compound & symmetry & case & method & remark & result & experimental value \\
\hline
Ga$_2$TeSe & - & two-dimensional (2D) nanosheet & PBE+D3 & doubtful & CBM depth below vacuum 4.21 eV & - \\
Mg2Pb & P-3m1 & (10-10) surface, 5.9 Å film & r2SCAN meta-GGA & - & average nearest-neighbor distance 2.958 Å; height difference between the highest and lowest nuclei in the film 3.428 Å; shortest nearest-neighbor distance 2.953 Å & - \\
Tl$_3$AsSe$_2$S & Cm, monoclinic & - & r2SCAN meta-GGA & - & conduction-band effective mass 0.37 m_e & - \\
TiPt$_3$ & - & (111)-cut slab, thickness ~9 Å, Pd replacing the outermost Pt atoms & DFT (PBE) & - & DOS within ~0.2 eV of E$_F$ 0.574 states/eV per atom & - \\
C14 Be$_2$Mo & P6$_3$/mmc, hexagonal & Mo$_\text{Be}$ (q = 0) (site 2 of 2), Be-rich environment, 36 atoms per supercell & PET-OMAD-S (machine-learned potential) & - & energy of formation 3.85 eV & - \\
Mg$_3$Zn$_2$CdO$_6$ & P31m, trigonal & Li$_\text{Zn}$, 1 out of 6 & DFT (PBEsol) & - & energy of substitution 0.92 eV & - \\
AuCu$_2$ & P-3m1, trigonal & - & DFT-LDA & - & volume 13.1 Å^3/atom & - \\
SnS$_2$ & I4$_1$/amd, tetragonal & P$_\text{S}$, 1 out of 16 & DFT-LDA & doubtful & total magnetic moment per cell 0.323 μ_B; largest on-site spin moment 0.141 μ_B & - \\
H$_2$NiO$_2$ & P-3m1, trigonal & - & r2SCAN+rVV10 & - & calculated maximum gap around the Fermi energy 2.556 eV; calculated E$_{LUMO}$ − E$_{HOMO}$ 2.556 eV & optical gap = 3.7 eV (approximate, p-type, discharged electrode material, optical absorption) \\
MgAl$_2$SiO$_6$ & P-3m1, trigonal & Mg$_\text{Si}$ (q = 0), 40-atom supercell, elemental reference states & DFT-LDA & doubtful: it includes the strain energy of another functional's geometry & energy of formation 2.45 eV & - \\
YScN$_2$ & P4/mmm, tetragonal & (110) surface, 16.5 Å thick layer & DFT (PBE) & - & ionisation energy 3.22 eV & - \\
Al$_3$AsSb$_2$ & P3m1, trigonal & Va$_\text{Sb}$ (q = 0) (site 4 of 4), 36-atom simulation cell & HSE06 hybrid DFT & - & calculated E$_{LUMO}$ − E$_{HOMO}$ 0.000 eV; total magnetic moment per cell 1 μ_B; largest on-site spin moment 0.067 μ_B & - \\